Computed values

With r²SCAN+rVV10, we obtain for Zr2TiMo4Se14 (P312, trigonal) a magnetic moment of 0.00 μB/atom.
Calculations on Li3SrGaSe4 (Pnma, orthorhombic) with r2SCAN yield a magnetic moment of 0.00 μB/atom.
Calculations on W2Ni3B (P63/mmc, hexagonal) with r2SCAN (remark: the magnetic order is undecided) yield a magnetic moment of 0.25 μB/atom.
Calculations on In4WO5 (P-3m1, trigonal) with r2SCAN yield a magnetic moment of 0.13 μB/atom.